orthorhombic LiTaO₃ (lithium tantalate) (Cmcm, orthorhombic) by r²SCAN (remark: doubtful: it includes the strain energy of another functional's geometry) -> energy relative to the R3c structure 202.6 meV/atom
rock-salt hafnium mononitride (Fm-3m, cubic), +1.5% biaxial strain in the (001) plane by revPBE -> density of states within about 0.2 eV of the Fermi level 0.321 states/eV per atom, mean Fermi velocity 10.30 10⁵ m/s
rhombohedral Hg₅Se₂Te₃ (R3m, rhombohedral) by PBE (remark: without LO-TO splitting) -> top optical phonon 151 cm-1
B2 MgAg, +3% biaxial strain in the (001) plane by PBE -> density 5.761 g/cm³, mean distance to the nearest neighbour 2.916 Å, shortest distance from Mg to its first shell of neighbours 2.916 Å, longest distance from Mg to its first shell of neighbours 2.916 Å, strain normal to the (001) plane -3.043 %; vs experiment: unstrained MgAg (beta', Pm-3m): density = 6.089 g/cm³ (single crystal, 150 K)
orthorhombic InGa₃P₂As₂ (Pmm2, orthorhombic), +1% biaxial strain in the (001) plane by GW (G0W0@PBEsol) -> calculated band gap 1.23 eV
trigonal RhAl₂Ni (P3m1, trigonal) by r²SCAN -> calculated band gap 0.00 eV
HfTi3Si4 (Pm), -3% biaxial strain in the (001) plane by PBE -> density of states within about 0.2 eV of the Fermi level 0.316 states/eV per atom, energy relative to the unstrained cell 25.17 meV/atom, mean in-plane stress, positive in tension -8.807 GPa
Ni5Au3 (I4/mmm), -3% biaxial strain in the (110) plane by r²SCAN -> net moment 0.39 μB/atom
orthorhombic In₄GaSb₃N₂ (Imm2, orthorhombic) by PET-MAD-S 1.6 (machine-learned potential) -> shear modulus (Hill average) 28.70 GPa, Young's modulus (Hill average) 75.25 GPa
WPtS4 (P2/m), at 0.5 GPa by rVV10 -> volume 19.5 Å³/atom
Sn3GeSi2N8 (Pm), +1.5% biaxial strain in the (100) plane, other dimensions held by LDA -> calculated band gap 1.30 eV
Heusler MnRu2Si (Fm-3m) by PBE (remark: not the ground state; doubtful: it includes the strain energy of another functional's geometry) -> energy of formation -0.42 eV/atom